Calculated properties

We ran ωB97M-V//ωB97X-D3(BJ) on the gas-phase dissociative electron attachment e⁻ + ZnEt2 → ZnEt⁻ + C2H5 (remark: not checked against measurements) and found that its reaction threshold energy from thermochemistry at 0 K is 2.03 eV.